Formula & Symmetry & Functional & Result \\
\hline
CuInIBr3 & P1 & r2SCAN+rVV10 & electron effective mass m$_e$* at 2° to [110] 0.34 m0; electron effective mass m$_e$* at 20° to [1$\bar{1}$0] 0.45 m0; electron effective mass m$_e$* at 16° to [01$\bar{1}$] 0.48 m0 \\
CsMgInCl$_6$ & P312, No. 149 & r2SCAN+rVV10 shifted to the HSE06 gap & index of refraction at 589 nm for light polarized perpendicular to the c-axis 1.67; refractive index n in the crystallographic c direction at λ = 589 nm 1.66 \\
Y$_3$Cu$_4$P$_4$O$_2$ & I4/mmm, No. 139 & r2SCAN & formation energy per atom -1.53 eV atom⁻¹ \\
HoYCu2O4 & P-3m1 & r2SCAN shifted to the HSE06 gap & index of refraction at 589 nm for light polarized perpendicular to the c-axis 2.20; refractive index n in the crystallographic c direction at λ = 589 nm 2.02 \\
Ti$_2$NiAl & I4/mmm, No. 139 & r2SCAN & density of states at the Fermi level 0.73 per eV per atom \\
Hf2N & P42/mnm & r2SCAN & bulk resistivity times mean free path along the axis where the product is largest 24.2 ×10⁻¹⁶ Ω m² \\
Zr$_2$MoPt & P4/mmm, No. 123 & r2SCAN & Re ε$_r$ at 633 nm wavelength 3.6; ε$_2$ at 633 nm 26 \\
Ba$_8$AuP$_5$ & I$\bar{4}$, No. 82 & r2SCAN+rVV10 & number of electrons in occupied 5p states per Ba atom 6.0; VBM-referenced center of mass of the occupied Ba 5p partial DOS -12.95 eV; number of electrons in occupied 5d states per Au atom 9.9; VBM-referenced center of mass of the occupied Au 5d partial DOS -4.09 eV; number of electrons in occupied 3p states per P atom 4.9; VBM-referenced center of mass of the occupied P 3p partial DOS -0.72 eV \\
Sc$_4$PdAu$_2$Zn & R$\bar{3}$m, No. 166 & r2SCAN & modulus of the zinc nuclear quadrupole coupling e²Qq/h 3.22 MHz; maximum zinc nuclear quadrupole resonance (NQR) frequency 0.967 MHz \\
YPd & Cmcm, No. 63 & r2SCAN & Y 4d contribution to N(E$_F$) in states per eV per Y atom 0.84; Pd 4d contribution to N(E$_F$) in states per eV per Pd atom 0.11 \\
Mn4O7F & P21 & r2SCAN+U & saturation magnetic polarisation J$_s$ 1.32 T; degree of spin polarisation at the Fermi energy 100 % \\
BSe & P-3m1 & r2SCAN+rVV10 & linear pressure coefficient of E$_g$ -197 meV/GPa; calculated volume deformation potential of the band gap a$_V$ 5.44 eV; bulk modulus −V(∂P/∂V) 27.6 GPa \\
V$_4$S$_9$Br$_4$ & P4/nmm, No. 129 & r2SCAN+rVV10 & electron mass m* in the basal (ab) plane 3.7 m0 \\
Sr3YFe2O8 & Cm & r2SCAN+U & electron density-of-states effective mass 0.88 m0; N$_c$ at 300 K 2.1e+19 per cm³; E(next same-spin CB) − E(lowest CB) 4.68 eV; spin splitting between the conduction band edges 0.74 eV; effective mass of holes 3.2 m0; valence band DOS mass 2.6 m0 \\
Rb3Pr2PmO6 & C2/m & r2SCAN & electron effective mass m$_e$* at 4° to [10$\bar{1}$] 0.63 m0; m$_e$* perpendicular to that axis 0.62 m0 \\
SrIn$_3$Sn & Cmcm, No. 63 & r2SCAN & V/N 30.3 Å³/atom \\